Relaxed structures from a DFT study of interstitial O near the interface of Al2O3 on GaN(0001)

They can include metastable forms and reference structures, such as a clean host or a free molecule. Learned potentials proposed many of the starting structures, and made any amorphous part.

A periodic cell (Al52Ga75H4N75O80, charge +2), relaxed in r2SCAN:
286
Lattice="11.4785 0 0 -0.4415 11.47 0 -0.3313 -0.3754 23.6772" pbc="T T T"
N 7.868 5.495 0.046
N 0.809 10.082 0.026
N 8.746 2.456 0.109
N 2.532 4.006 0.096
N 10.958 4.79 0.117
N 6.546 0.172 0.232
N 0.345 1.687 0.188
N 4.758 6.268 0.15
N 1.691 7.061 0.248
N 6.966 8.55 0.155
N 3.911 9.362 0.199
N 10.052 7.832 0.294
N 9.167 10.885 0.292
Ga 5.165 1.484 0.669
Ga 2.165 2.193 0.698
Ga 7.362 3.736 0.668
Ga 4.32 4.474 0.744
Ga 2.548 10.628 0.74
Ga 8.309 0.732 0.843
Ga 10.481 3.012 0.756
Ga 1.224 5.245 0.797
Ga 9.582 6.005 0.798
Ga 6.559 6.746 0.766
Ga 3.487 7.565 0.81
Ga 0.35 8.358 0.824
Ga 5.678 9.829 0.825
Ga 10.979 11.335 0.787
Ga 8.691 9.082 0.881
N 5.188 1.443 2.663
N 2.116 2.202 2.672
N 10.506 2.975 2.714
N 7.399 3.73 2.675
N 4.311 4.494 2.71
N 1.229 5.266 2.742
N 6.532 6.787 2.729
N 2.543 10.623 2.707
N 10.96 11.375 2.735
N 8.292 0.694 2.774
N 9.615 6.016 2.753
N 3.441 7.561 2.751
N 0.359 8.332 2.764
N 8.726 9.091 2.806
N 5.652 9.856 2.762
Ga 3.436 0.935 3.338
Ga 0.356 1.698 3.349
Ga 5.645 3.216 3.326
Ga 6.513 0.186 3.361
Ga 8.733 2.486 3.363
Ga 2.553 3.977 3.351
Ga 10.945 4.749 3.382
Ga 7.845 5.498 3.356
Ga 4.768 6.273 3.356
Ga 1.676 7.044 3.388
Ga 10.063 7.803 3.383
Ga 6.961 8.566 3.4
Ga 3.872 9.355 3.363
Ga 0.799 10.112 3.397
Ga 9.185 10.884 3.389
N 6.515 0.185 5.311
N 3.42 0.94 5.299
N 0.342 1.698 5.308
N 8.737 2.474 5.321
N 5.639 3.229 5.289
N 2.537 3.99 5.312
N 10.939 4.752 5.337
N 7.844 5.521 5.31
N 4.756 6.294 5.311
N 1.661 7.046 5.337
N 10.057 7.811 5.335
N 6.962 8.59 5.343
N 3.861 9.359 5.315
N 0.779 10.11 5.342
N 9.181 10.884 5.339
Ga 5.183 1.453 5.941
Ga 7.401 3.743 5.948
Ga 4.308 4.505 5.925
Ga 3.425 7.573 5.95
Ga 11.384 -0.075 5.986
Ga 8.284 0.687 5.955
Ga 2.095 2.209 5.962
Ga 10.503 2.968 5.978
Ga 1.219 5.267 5.985
Ga 9.605 6.029 5.962
Ga 6.525 6.802 5.953
Ga 0.337 8.325 5.982
Ga 8.739 9.097 5.972
Ga 5.627 9.873 5.951
Ga 2.539 10.634 5.97
N -0.084 -0.085 7.938
N 8.285 0.673 7.904
N 5.175 1.454 7.886
N 2.083 2.212 7.918
N 10.511 2.955 7.937
N 7.407 3.743 7.897
N 4.306 4.516 7.869
N 9.599 6.025 7.91
N 6.534 6.821 7.898
N 3.418 7.581 7.896
N 0.335 8.314 7.93
N 8.753 9.094 7.92
N 5.618 9.882 7.893
N 2.524 10.635 7.918
N 1.209 5.268 7.953
Ga 6.51 0.192 8.545
Ga 8.731 2.452 8.54
Ga 5.631 3.236 8.499
Ga 2.561 3.983 8.541
Ga 4.76 6.306 8.49
Ga 6.965 8.627 8.524
Ga 3.858 9.367 8.544
Ga 3.414 0.947 8.558
Ga 0.346 1.675 8.632
Ga 10.898 4.752 8.576
Ga 7.838 5.529 8.556
Ga 1.671 7.063 8.575
Ga 10.056 7.79 8.585
Ga 0.774 10.085 8.597
Ga 9.186 10.883 8.573
N 5.62 3.257 10.432
N 4.768 6.334 10.413
N 6.486 0.235 10.487
N 3.39 0.968 10.5
N 8.726 2.455 10.475
N 2.584 3.987 10.497
N 10.864 4.752 10.543
N 7.803 5.536 10.514
N 10.051 7.759 10.534
N 6.958 8.692 10.454
N 3.829 9.392 10.484
N 9.201 10.893 10.512
N 0.342 1.647 10.629
N 1.688 7.048 10.553
N 0.768 10.028 10.55
Ga 1.21 5.236 10.996
Ga 5.154 1.51 11.096
Ga 10.462 2.939 11.136
Ga 7.383 3.727 11.056
Ga 4.358 4.569 11.053
Ga 6.506 6.882 11.053
Ga 3.472 7.604 11.104
Ga 8.754 9.121 11.093
Ga 5.592 9.942 11.123
Ga 2.494 10.65 11.146
Ga 8.27 0.673 11.178
Ga 2.107 2.234 11.23
Ga 0.319 8.251 11.249
Ga 9.524 6.026 11.278
Ga -0.536 11.285 11.288
H 8.291 0.598 12.71
O 1.083 5.085 12.82
O 6.606 7.419 12.808
O 7.294 3.343 12.871
O 4.747 4.707 12.897
O 3.907 7.503 12.902
O 9.068 8.969 12.912
O 5.181 10.061 12.945
O 4.916 1.704 12.961
O 2.429 11.094 12.955
O 1.837 2.562 13.072
O 10.373 3.025 13.061
O 9.019 6.124 13.125
O -0.311 10.74 13.077
O 0.225 7.89 13.153
Al 5.603 3.246 13.748
Al 8.16 7.675 13.671
Al 4.514 -0.056 13.764
Al 0.453 3.667 13.783
Al 5.35 8.387 13.758
Al 8.716 2.895 13.884
Al 4.038 6.033 13.92
Al 0.837 6.42 13.939
Al 10.552 9.221 14.064
Al 1.085 11.182 14.24
Al 2.733 2.527 14.623
O 8.664 1.329 14.751
O -0.308 5.251 14.793
O 2.431 6.209 14.761
Al 9.329 5.731 14.911
O 6.971 8.618 14.853
O 4.109 3.629 14.988
O 5.138 6.8 15.032
O 3.431 10.041 14.964
O 5.593 0.431 15.079
O 3.103 0.877 15.142
O 9.646 7.62 15.086
O 0.422 0.825 15.163
O 6.646 2.968 15.232
O 8.988 4.001 15.185
O 0.669 9.673 15.194
O 9.433 10.243 15.213
O 4.438 9.139 15.251
Al 10.144 0.495 15.372
O 1.26 3.23 15.408
Al 7.062 1.168 15.637
O 7.541 5.926 15.642
Al 7.958 9.642 15.959
Al 6.516 7.295 16.138
Al 7.477 4.209 16.301
Al 4.537 0.842 16.512
Al 2.4 6.459 16.524
Al -0.176 4.991 16.598
O 7.293 11.103 16.606
Al 0.585 1.961 16.665
Al 4.381 3.975 16.73
O 10.317 1.384 16.873
O 9.73 5.809 16.948
O 0.745 6.383 16.929
O 2.523 8.192 16.868
Al 0.977 9.178 16.855
Al 9.637 7.596 17.015
Al 4.03 9.094 17.019
O 7.981 8.258 17.078
O 6.182 1.463 17.245
O 3.834 2.379 17.267
O 5.948 4.528 17.379
O 3.268 5.218 17.425
O 5.354 7.938 17.413
O 10.79 8.893 17.415
O -0.093 3.51 17.543
O 4.019 10.793 17.529
O 8.513 3.807 17.784
Al 7.177 0.391 18.122
O 1.537 1.387 18.094
Al 9.599 2.464 18.052
O 1.574 9.889 18.449
Al 9.069 5.355 18.696
O 8.515 1.213 18.809
Al 3.299 2.328 18.95
O 9.717 7.221 18.988
Al 5.121 7.627 19.137
Al 10.284 9.303 19.098
Al 1.541 -0.007 19.21
Al 5.91 4.612 19.207
O 2.128 3.676 19.332
O 3.779 8.828 19.274
O 5.939 10.813 19.295
O -0.613 11.017 19.299
Al 0.31 3.473 19.419
Al 2.93 5.313 19.379
O 8.701 10.122 19.361
Al 4.132 10.707 19.41
O 10.6 2.177 19.539
O 10.702 4.954 19.484
O 4.659 5.98 19.481
O 1.693 6.647 19.455
O 3.398 0.63 19.63
Al 1.952 8.454 19.606
Al 9.884 0.497 19.696
O 4.81 3.258 19.672
O 7.543 5.209 19.711
Al -0.178 6.667 19.806
Al 7.14 9.695 19.889
O 6.544 8.095 19.967
O 0.132 8.512 20.061
O 1.585 -0.275 21.139
O 0.549 3.626 21.328
O 3.036 5.131 21.309
O 3.986 10.611 21.32
O 9.342 0.624 21.43
O 6.729 2.067 21.356
O 2.075 8.663 21.426
O 5.817 4.756 21.543
O 3.412 2.294 21.581
Al 5.242 2.932 21.554
O 8.965 3.852 21.585
Al 7.611 5.126 21.647
O 10.808 6.332 21.56
Al 3.164 0.468 21.673
O 8.035 6.912 21.742
O 4.83 7.653 21.711
O 10.046 9.259 21.744
Al 0.489 9.587 21.741
O 7.259 9.761 21.659
Al 8.353 2.125 21.889
Al 2.241 3.643 21.885
Al 10.612 4.529 21.901
Al 6.651 8.07 21.896
Al 4.484 5.892 21.952
Al 3.671 9.005 22.034
Al 9.644 7.526 22.141
Al 8.786 10.474 22.149
H -0.007 1.291 22.843
H 6.256 -0.23 22.887
H 1.353 6.704 22.904
N 3.101 0.507 23.653
N 5.268 2.864 23.659

A periodic cell (Al52Ga75H4N75O80), relaxed in r2SCAN:
286
Lattice="11.4785 0 0 -0.4415 11.47 0 -0.3313 -0.3754 23.6772" pbc="T T T"
N 7.86 5.506 0.042
N 0.786 10.093 0.034
N 8.737 2.466 0.118
N 2.524 4.014 0.091
N 10.951 4.793 0.133
N 6.538 0.18 0.233
N 0.335 1.694 0.192
N 4.746 6.27 0.177
N 1.683 7.068 0.249
N 6.96 8.557 0.154
N 3.901 9.372 0.179
N 10.044 7.84 0.288
N 9.155 10.889 0.284
Ga 5.163 1.494 0.681
Ga 2.156 2.202 0.709
Ga 7.355 3.747 0.681
Ga 2.544 10.633 0.739
Ga 8.3 0.737 0.849
Ga 10.474 3.014 0.771
Ga 4.31 4.475 0.76
Ga 1.222 5.251 0.806
Ga 9.575 6.011 0.805
Ga 6.554 6.756 0.776
Ga 3.479 7.583 0.815
Ga 0.341 8.363 0.83
Ga 5.664 9.834 0.821
Ga 10.965 11.344 0.795
Ga 8.681 9.086 0.885
N 5.188 1.447 2.667
N 2.112 2.206 2.676
N 10.504 2.975 2.721
N 7.397 3.733 2.677
N 4.307 4.493 2.719
N 1.228 5.268 2.746
N 6.53 6.79 2.733
N 2.54 10.626 2.704
N 10.955 11.378 2.736
N 8.29 0.694 2.775
N 9.613 6.019 2.753
N 3.436 7.567 2.752
N 0.355 8.334 2.764
N 8.724 9.093 2.806
N 5.648 9.858 2.759
Ga 3.433 0.939 3.339
Ga 5.642 3.22 3.335
Ga 6.509 0.187 3.363
Ga 0.354 1.699 3.357
Ga 8.728 2.487 3.366
Ga 2.548 3.98 3.362
Ga 10.942 4.752 3.386
Ga 7.841 5.502 3.36
Ga 4.762 6.277 3.356
Ga 1.673 7.048 3.392
Ga 10.06 7.806 3.387
Ga 6.956 8.571 3.401
Ga 3.868 9.36 3.366
Ga 0.796 10.115 3.398
Ga 9.182 10.886 3.393
N 6.521 0.179 5.312
N 3.425 0.933 5.298
N 0.35 1.689 5.313
N 8.742 2.468 5.32
N 5.646 3.223 5.293
N 2.541 3.981 5.319
N 10.944 4.746 5.34
N 7.849 5.513 5.31
N 4.76 6.288 5.309
N 1.665 7.04 5.34
N 10.066 7.805 5.335
N 6.97 8.583 5.343
N 3.867 9.353 5.317
N 0.786 10.103 5.342
N 9.19 10.878 5.34
Ga 5.187 1.444 5.94
Ga 7.41 3.734 5.948
Ga 4.317 4.497 5.924
Ga 6.531 6.791 5.946
Ga 3.434 7.564 5.948
Ga 5.636 9.864 5.948
Ga -0.084 -0.086 5.99
Ga 8.294 0.678 5.951
Ga 2.105 2.197 5.969
Ga 10.511 2.956 5.973
Ga 1.226 5.257 5.985
Ga 9.611 6.023 5.959
Ga 0.347 8.319 5.983
Ga 8.75 9.089 5.967
Ga 2.547 10.626 5.969
N -0.067 -0.1 7.947
N 8.303 0.662 7.899
N 5.177 1.442 7.885
N 2.098 2.193 7.929
N 10.521 2.938 7.932
N 7.42 3.732 7.897
N 4.316 4.504 7.868
N 9.606 6.019 7.906
N 6.542 6.804 7.891
N 3.429 7.565 7.897
N 0.351 8.308 7.936
N 8.774 9.085 7.916
N 5.635 9.869 7.891
N 2.536 10.623 7.917
N 1.218 5.252 7.957
Ga 6.522 0.191 8.525
Ga 8.74 2.441 8.535
Ga 5.64 3.225 8.493
Ga 2.574 3.967 8.536
Ga 4.77 6.292 8.486
Ga 6.986 8.609 8.498
Ga 3.867 9.357 8.53
Ga 3.424 0.926 8.575
Ga 0.355 1.664 8.63
Ga 10.896 4.738 8.556
Ga 7.845 5.52 8.552
Ga 1.679 7.051 8.567
Ga 10.072 7.781 8.58
Ga 0.796 10.077 8.61
Ga 9.201 10.874 8.569
N 5.639 3.239 10.42
N 4.783 6.308 10.414
N 7.003 8.657 10.426
N 6.509 0.231 10.459
N 3.404 0.924 10.53
N 8.741 2.438 10.472
N 2.603 3.964 10.501
N 10.856 4.73 10.517
N 7.815 5.524 10.517
N 10.081 7.746 10.537
N 3.858 9.367 10.469
N 9.228 10.881 10.516
N 0.356 1.634 10.635
N 1.698 7.019 10.551
N 0.81 10.013 10.575
Ga 7.397 3.707 11.047
Ga 1.208 5.201 10.955
Ga 5.646 9.914 11.028
Ga 5.175 1.488 11.121
Ga 10.471 2.922 11.135
Ga 4.384 4.537 11.054
Ga 6.518 6.867 11.054
Ga 3.489 7.581 11.076
Ga 8.784 9.105 11.079
Ga 8.284 0.655 11.169
Ga 2.132 2.208 11.221
Ga 2.547 10.61 11.202
Ga 9.538 6.014 11.264
Ga 0.35 8.232 11.255
Ga -0.504 11.265 11.293
H 8.299 0.583 12.702
O 0.963 4.998 12.758
O 6.575 7.414 12.809
O 5.358 10.03 12.837
O 4.917 1.769 12.927
O 7.326 3.355 12.87
O 4.786 4.693 12.909
O 3.871 7.508 12.884
O 9.091 8.967 12.911
O 1.856 2.471 13.079
O 10.38 2.984 13.076
O 9.028 6.155 13.128
O -0.239 10.71 13.091
O 2.568 10.87 13.079
O 0.27 7.858 13.178
Al 8.127 7.695 13.643
Al 5.618 3.215 13.737
Al 0.481 3.585 13.781
Al 5.286 8.428 13.791
Al 8.723 2.914 13.897
Al 4.095 6.042 13.857
Al 0.86 6.336 13.885
Al 4.22 11.013 13.868
Al 10.57 9.204 14.073
Al 1.142 11.173 14.287
Al 2.776 2.409 14.617
O 2.466 5.86 14.608
O 8.651 1.34 14.753
O -0.292 5.256 14.817
O 6.976 8.64 14.839
Al 9.354 5.772 14.898
O 4.309 9.532 14.936
O 5.541 0.516 15.045
O 4.169 3.461 15.019
O 5.128 6.857 15.001
O 9.676 7.65 15.111
O 3.009 0.743 15.236
O 0.394 0.82 15.155
O 6.695 2.997 15.231
O 9.016 4.039 15.188
O 9.431 10.25 15.212
O 0.692 9.703 15.264
Al 10.127 0.503 15.36
O 1.303 3.176 15.404
Al 7.036 1.194 15.624
O 7.553 5.961 15.655
Al 7.946 9.661 15.95
Al 6.499 7.332 16.11
O 2.938 7.729 16.118
Al 7.506 4.243 16.296
Al 2.444 6.066 16.37
Al 4.496 0.809 16.512
Al -0.203 4.997 16.619
Al 4.058 9.155 16.599
O 7.25 11.115 16.581
Al 0.573 1.95 16.661
Al 4.468 3.82 16.747
O 10.295 1.369 16.877
O 9.751 5.86 16.976
O 0.87 6.267 16.957
Al 9.604 7.638 17.03
Al 0.832 9.423 16.974
O 7.955 8.284 17.079
O 6.148 1.475 17.225
O 2.386 8.533 17.218
O 3.801 2.292 17.32
O 5.325 8.085 17.339
O 5.984 4.503 17.383
O 3.319 5.02 17.432
O -0.118 3.495 17.529
O 10.705 8.964 17.487
O 3.979 10.745 17.465
O 8.536 3.838 17.777
Al 9.587 2.47 18.041
Al 7.135 0.396 18.104
O 1.438 1.389 18.139
O 1.508 9.99 18.587
Al 9.07 5.374 18.71
O 8.472 1.23 18.786
Al 3.322 2.345 19.013
O 9.694 7.239 19.026
Al 5.059 7.705 19.051
Al 5.9 4.669 19.206
Al 10.209 9.292 19.207
Al 1.469 0.064 19.32
O 5.872 10.838 19.274
Al 0.295 3.462 19.415
O 2.114 3.667 19.369
Al 2.937 5.306 19.376
O 4.645 6.034 19.398
O 8.625 10.144 19.361
Al 4.052 10.675 19.36
O -0.676 11.016 19.415
O 10.711 4.964 19.463
O 1.692 6.636 19.491
O 3.744 8.835 19.473
O 3.372 0.642 19.642
O 10.551 2.192 19.55
Al 1.936 8.457 19.629
Al 9.816 0.514 19.707
O 4.804 3.306 19.673
O 7.543 5.222 19.715
Al -0.174 6.662 19.825
O 6.48 8.113 19.941
Al 7.061 9.719 19.888
O 0.115 8.493 20.076
O 1.556 -0.217 21.207
O 6.722 2.109 21.35
O 0.531 3.628 21.334
O 3.055 5.133 21.306
O 3.969 10.648 21.341
O 9.285 0.635 21.436
O 5.803 4.793 21.532
O 2.026 8.685 21.464
O 3.414 2.313 21.57
Al 5.236 2.964 21.574
O 8.958 3.867 21.591
O 10.783 6.321 21.567
Al 3.172 0.483 21.703
Al 7.602 5.142 21.656
O 8.015 6.931 21.728
O 10.004 9.266 21.706
O 7.212 9.769 21.655
O 4.822 7.647 21.755
Al 0.474 9.615 21.767
Al 8.335 2.147 21.908
Al 2.231 3.656 21.882
Al 10.603 4.526 21.93
Al 6.62 8.073 21.893
Al 4.473 5.908 21.996
Al 3.657 9.017 21.993
Al 9.625 7.528 22.14
Al 8.743 10.48 22.147
H -0.01 1.297 22.848
H 6.238 -0.224 22.889
H 1.345 6.718 22.906
N 3.096 0.526 23.668
N 5.261 2.878 23.659

A periodic cell (Al52Ga75H4N75O80), relaxed in r2SCAN:
286
Lattice="11.4785 0 0 -0.4415 11.47 0 -0.3313 -0.3754 23.6772" pbc="T T T"
N 7.854 5.497 0.046
N 0.793 10.09 0.044
N 8.736 2.458 0.119
N 2.521 4.013 0.073
N 10.946 4.79 0.121
N 6.532 0.174 0.234
N 0.33 1.692 0.192
N 4.742 6.266 0.174
N 6.955 8.556 0.16
N 3.896 9.365 0.186
N 1.677 7.067 0.256
N 10.036 7.837 0.313
N 9.149 10.896 0.295
Ga 5.15 1.485 0.67
Ga 2.152 2.203 0.696
Ga 7.348 3.739 0.677
Ga 4.304 4.469 0.75
Ga 2.54 10.629 0.745
Ga 10.471 3.015 0.768
Ga 1.218 5.245 0.795
Ga 9.569 6.004 0.807
Ga 6.548 6.75 0.776
Ga 3.474 7.575 0.819
Ga 0.336 8.361 0.839
Ga 5.659 9.83 0.825
Ga 10.964 11.34 0.799
Ga 8.292 0.735 0.855
Ga 8.675 9.09 0.893
N 5.176 1.446 2.663
N 2.104 2.209 2.67
N 10.495 2.978 2.721
N 7.388 3.734 2.677
N 4.299 4.495 2.714
N 1.219 5.269 2.741
N 6.522 6.791 2.736
N 2.533 10.626 2.711
N 10.947 11.379 2.742
N 8.279 0.697 2.782
N 9.604 6.018 2.759
N 3.429 7.566 2.758
N 0.346 8.335 2.774
N 8.713 9.095 2.815
N 5.639 9.858 2.763
Ga 3.422 0.942 3.337
Ga 5.631 3.221 3.328
Ga 6.498 0.189 3.364
Ga 0.346 1.703 3.354
Ga 8.719 2.491 3.367
Ga 2.54 3.983 3.357
Ga 10.935 4.754 3.386
Ga 7.831 5.503 3.363
Ga 4.754 6.277 3.359
Ga 1.665 7.047 3.393
Ga 10.05 7.807 3.391
Ga 6.946 8.572 3.407
Ga 3.86 9.361 3.37
Ga 0.788 10.116 3.403
Ga 9.172 10.889 3.396
N 6.508 0.184 5.315
N 3.411 0.94 5.298
N 0.336 1.696 5.312
N 8.731 2.476 5.324
N 5.633 3.231 5.29
N 2.53 3.99 5.319
N 10.934 4.753 5.342
N 7.837 5.52 5.317
N 4.75 6.295 5.315
N 1.654 7.046 5.342
N 10.052 7.811 5.343
N 3.855 9.359 5.322
N 0.772 10.107 5.348
N 9.176 10.882 5.344
N 6.955 8.589 5.351
Ga 5.175 1.454 5.933
Ga 7.396 3.74 5.95
Ga 4.305 4.504 5.925
Ga 3.421 7.57 5.95
Ga 11.379 -0.08 5.988
Ga 8.283 0.685 5.95
Ga 2.09 2.207 5.963
Ga 10.499 2.965 5.974
Ga 1.216 5.266 5.988
Ga 9.6 6.027 5.963
Ga 6.52 6.798 5.956
Ga 0.334 8.322 5.988
Ga 8.735 9.094 5.975
Ga 5.622 9.871 5.953
Ga 2.532 10.633 5.968
N -0.091 -0.09 7.944
N 8.29 0.673 7.9
N 5.164 1.46 7.877
N 2.078 2.21 7.923
N 10.508 2.953 7.935
N 7.403 3.741 7.903
N 4.304 4.518 7.874
N 9.594 6.024 7.913
N 6.53 6.817 7.907
N 3.416 7.578 7.901
N 0.334 8.311 7.944
N 8.75 9.092 7.928
N 5.615 9.883 7.902
N 2.516 10.633 7.919
N 1.207 5.27 7.962
Ga 6.508 0.211 8.513
Ga 8.728 2.453 8.536
Ga 5.624 3.237 8.498
Ga 2.558 3.983 8.536
Ga 4.753 6.307 8.493
Ga 6.962 8.625 8.52
Ga 3.844 9.368 8.534
Ga 3.408 0.945 8.552
Ga 0.337 1.671 8.626
Ga 10.892 4.75 8.568
Ga 7.836 5.526 8.557
Ga 1.671 7.065 8.584
Ga 10.05 7.788 8.588
Ga 0.767 10.086 8.602
Ga 9.181 10.881 8.578
N 6.493 0.27 10.448
N 5.618 3.254 10.434
N 4.769 6.331 10.424
N 3.39 0.954 10.498
N 8.731 2.454 10.475
N 2.588 3.985 10.496
N 10.863 4.743 10.533
N 7.809 5.528 10.524
N 10.048 7.75 10.543
N 6.955 8.687 10.462
N 3.822 9.39 10.482
N 9.197 10.884 10.525
N 0.334 1.635 10.627
N 1.706 7.046 10.58
N 0.764 10.023 10.561
Ga 1.21 5.226 10.989
Ga 6.514 6.869 11.045
Ga 5.592 9.982 11.024
Ga 5.148 1.505 11.1
Ga 10.465 2.933 11.136
Ga 7.383 3.714 11.056
Ga 4.363 4.561 11.055
Ga 3.497 7.606 11.125
Ga 8.754 9.109 11.108
Ga 8.27 0.673 11.171
Ga 2.106 2.223 11.202
Ga 2.49 10.646 11.16
Ga 9.537 6.009 11.282
Ga 0.319 8.242 11.251
Ga -0.536 11.272 11.303
H 8.268 0.599 12.704
O 1.008 5.062 12.799
O 6.633 7.373 12.825
O 5.244 10.187 12.85
O 7.296 3.317 12.871
O 4.795 4.72 12.898
O 4.061 7.554 12.932
O 9.05 8.939 12.935
O 4.882 1.71 12.96
O 1.84 2.54 13.033
O 2.412 11.06 12.978
O 10.372 3.004 13.072
O 0.202 7.862 13.143
O -0.324 10.711 13.103
O 9.058 6.078 13.152
Al 5.471 8.575 13.587
Al 8.197 7.608 13.704
Al 4.474 -0.065 13.823
Al 5.6 3.227 13.752
Al 0.464 3.64 13.777
Al 8.716 2.89 13.895
Al 4.129 6.055 13.917
Al 0.835 6.404 13.931
Al 10.546 9.191 14.088
Al 1.081 11.093 14.283
Al 2.759 2.466 14.561
O 2.468 6.185 14.612
O 8.675 1.317 14.761
O -0.262 5.229 14.835
O 6.981 8.519 14.851
O 3.519 9.941 14.937
O 4.126 3.543 14.964
Al 9.383 5.702 14.958
O 5.602 0.466 15.083
O 3.131 0.837 15.143
O 9.632 7.605 15.101
O 4.769 9.181 15.121
O 0.456 0.759 15.221
O 6.66 2.972 15.231
O 8.971 4.001 15.192
O 0.662 9.555 15.201
O 9.417 10.241 15.24
O 1.307 3.177 15.349
Al 10.17 0.498 15.393
O 4.919 6.436 15.425
Al 7.074 1.175 15.638
O 7.56 5.944 15.695
Al 7.931 9.61 15.955
Al 6.412 7.243 16.168
Al 7.461 4.219 16.301
Al 2.688 6.539 16.344
Al 4.553 0.891 16.521
Al 0.003 5.184 16.634
O 0.891 6.708 16.644
O 7.267 11.076 16.597
Al 0.634 2.032 16.66
Al 4.371 4.019 16.683
Al 4.108 9.267 16.739
O 10.338 1.552 16.812
O 2.724 8.226 16.821
Al 0.984 8.829 16.806
O 9.844 5.833 16.967
Al 9.574 7.598 17.039
O 7.948 8.268 17.111
O 6.215 1.485 17.252
O 3.853 2.412 17.279
O 5.942 4.511 17.395
O 3.175 5.191 17.393
O 5.355 8.097 17.419
O 10.761 8.845 17.421
O 0.144 3.677 17.535
O 4.042 10.839 17.543
O 8.525 3.849 17.78
Al 9.521 2.458 18.049
Al 7.153 0.354 18.113
O 1.555 1.401 18.09
O 1.538 9.783 18.416
Al 9.074 5.362 18.722
O 8.516 1.17 18.776
Al 3.313 2.327 18.961
O 9.666 7.184 19.018
Al 1.573 -0.055 19.134
Al 5.066 7.685 19.103
Al 10.315 9.348 19.069
Al 5.886 4.629 19.215
O -0.605 11.056 19.241
Al 2.902 5.336 19.342
O 5.945 10.792 19.31
Al 0.326 3.498 19.395
O 2.157 3.672 19.399
O 4.627 6.008 19.405
O 1.619 6.645 19.41
O 8.722 10.118 19.384
Al 4.129 10.677 19.425
O 10.583 2.217 19.473
O 10.692 4.957 19.519
O 3.746 8.835 19.465
O 3.391 0.605 19.614
Al 1.927 8.452 19.638
Al 9.897 0.513 19.694
O 4.822 3.252 19.691
O 7.532 5.197 19.722
Al -0.232 6.683 19.857
Al 7.153 9.658 19.876
O 6.505 8.08 19.97
O 0.086 8.517 20.086
O 1.575 -0.304 21.117
O 0.53 3.617 21.323
O 3.021 5.169 21.3
O 9.35 0.64 21.422
O 6.732 2.073 21.359
O 3.975 10.634 21.355
O 5.793 4.774 21.537
O 2.025 8.629 21.468
O 3.404 2.287 21.571
Al 5.237 2.931 21.56
O 8.954 3.853 21.59
O 10.785 6.337 21.594
O 7.259 9.751 21.648
Al 3.141 0.463 21.677
Al 7.594 5.131 21.656
O 8.021 6.917 21.746
O 4.823 7.64 21.748
Al 2.236 3.653 21.849
O 10.033 9.27 21.78
Al 0.469 9.586 21.771
Al 8.347 2.133 21.911
Al 10.601 4.524 21.907
Al 6.629 8.068 21.902
Al 4.463 5.897 21.988
Al 3.65 8.998 22.005
Al 9.62 7.538 22.167
Al 8.772 10.484 22.154
H -0.025 1.298 22.848
H 6.237 -0.229 22.89
H 1.342 6.721 22.913
N 3.079 0.513 23.655
N 5.256 2.866 23.656
